Simulation summary

Formula & Case & Theory & Remark & Coverage-induced change in adsorption energy from the clean surface (positive if weaker) [eV] \\
\hline
NO adsorbed on the MeCp-precovered Ir(111) surface (1.9 MeCp/nm²) & 1.61 nm² of surface per periodic cell & RPBE//rev-vdW-DF2 & the same calculation in rev-vdW-DF2 missed its lab check on clean surfaces; the clean surface's cell may differ in width & 0.03 \\
Ni(iPr-amd)2 adsorbed on Ni/Si-terminated NiSi(111) precovered with 2.6 H per nm² & 1.54 nm² cell, iPr-amd: N,N'-diisopropylacetamidinate & optB88-vdW//rev-vdW-DF2 & the same calculation in rev-vdW-DF2 missed its lab check on clean surfaces; the surface itself rearranges; the layer rearranges into a higher form than its reference, and a lower one may exist; it binds differently on the clean surface & 0.67 \\
PF$_{3}$ on N/Ru(0001) at an N precoverage of 3.8 atoms/nm² & 1.59 nm² of surface per periodic cell & RPBE//rev-vdW-DF2 & the same calculation in rev-vdW-DF2 missed its lab check on clean surfaces; the clean surface's cell may differ in width & 0.24 \\
MoOCl$_{3}$* on Si-terminated tetragonal MoSi$_{2}$(112) with O* preadsorbed at 12.1 nm⁻² & 1.24 nm² of surface per periodic cell & optB88-vdW//rev-vdW-DF2 & the same calculation in rev-vdW-DF2 missed its lab check on clean surfaces; the surface itself rearranges; it may split as it lands; an adsorbed state may be short-lived; the layer has a lower arrangement that the search missed; may include a further rebuilding of the surface; it binds differently on the clean surface & 2.27 \\
adsorbed H$_{2}$ on Mo(110) with preadsorbed (CH$_{3}$)$_{3}$CN at 2.9 per nm² & 1.75 nm² of surface per periodic cell & rev-vdW-DF2 & this method missed its lab check on clean surfaces; an adsorbed state may be short-lived; it may split as it lands; the clean surface's cell may differ in width & 0.03 \\
atomic C adsorbed on Al/Sc-terminated Al3Sc(111) precovered with 13.8 Al per nm² & 1.16 nm² cell & RPBE//rev-vdW-DF2 & the same calculation in rev-vdW-DF2 missed its lab check on clean surfaces; an adsorbed atom has sunk below the surface & -0.04 \\
additional H adatom on Rh(111) already carrying 12.7 H atoms/nm² & 1.57 nm² of surface per periodic cell & optB88-vdW//rev-vdW-DF2 & the same calculation in rev-vdW-DF2 missed its lab check on clean surfaces; the clean surface's cell may differ in width & 0.06 \\
Si2H6 adsorbed on Si-terminated C54-TiSi2(111) precovered with 4.4 CH3CH(CH3)O per nm² & 1.36 nm² cell & optB88-vdW//rev-vdW-DF2 & the same calculation in rev-vdW-DF2 missed its lab check on clean surfaces; the surface itself rearranges; the layer rearranges into a lower form than its reference; an adsorbed state may be short-lived; the search may have missed a lower arrangement of the layer; it binds differently on the clean surface & 0.17 \\
RuF3 adsorbed on Al-terminated RuAl(100) precovered with 11.2 F per nm² & 1.07 nm² cell & optB88-vdW//rev-vdW-DF2 & the same calculation in rev-vdW-DF2 missed its lab check on clean surfaces; the surface itself rearranges; the layer rearranges into a higher form than its reference, and a lower one may exist; an adsorbed state may be short-lived & 2.75 \\
atomic H adsorbed on Si-terminated CoSi2(111) precovered with 1.3 Co(Cp) per nm² & 1.49 nm² of surface per periodic cell & r²SCAN+rVV10//rev-vdW-DF2 & the same calculation in rev-vdW-DF2 missed its lab check on clean surfaces; the clean surface's cell may differ in width & 0.02 \\
AlH3(N(CH3)3) adsorbed on Al-terminated θ-CuAl2(001) precovered with 2.2 dmap per nm² & 1.83 nm² cell, dmap: 1-dimethylamino-2-propoxide & rev-vdW-DF2 & this method missed its lab check on clean surfaces; the surface itself rearranges; the clean surface's cell may differ in width & 0.77 \\
AlH3(N(CH3)3) adsorbed on Al-terminated Al3Ta(110) precovered with 3.6 N(CH3)2 per nm² & 1.4 nm² of surface per periodic cell & optB88-vdW//rev-vdW-DF2 & the same calculation in rev-vdW-DF2 missed its lab check on clean surfaces; an adsorbed state may be short-lived; it binds differently on the clean surface & 0.85 \\
NiCp adsorbed on Al/Ni-terminated NiAl(110) precovered with 2.4 Ni(Cp) per nm² & 1.64 nm² of surface per periodic cell & optB88-vdW//rev-vdW-DF2 & the same calculation in rev-vdW-DF2 missed its lab check on clean surfaces; the clean surface's cell may differ in width & 0.67 \\
SiI$_{2}$* on Co/Si-terminated CoSi(100) precovered with 7.7 O*/nm² & 1.17 nm² of surface per periodic cell & RPBE//rev-vdW-DF2 & the same calculation in rev-vdW-DF2 missed its lab check on clean surfaces; the surface itself rearranges; the layer rearranges into a higher form than its reference, and a lower one may exist; an adsorbed state may be short-lived; the layer has a lower arrangement that the search missed & 0.96 \\